Task: estimate the r2SCAN result for Al at the coincidence interface of Mo(110) with bcc Ta(110) (substituting on the most open Mo site, one solute atom per 0.63 nm², matched at 9:8 surface cells, rotated by 19.5°, Ta strained by 1.1% and 1.1%) (remark: not checked against measurements; an idealized interface, with no sites tried inside the Ta; an atom of the conductor has entered the other material).
Answer: solute segregation energy, referenced to a substitutional site in bulk Mo (negative values favour segregation) 0.04 eV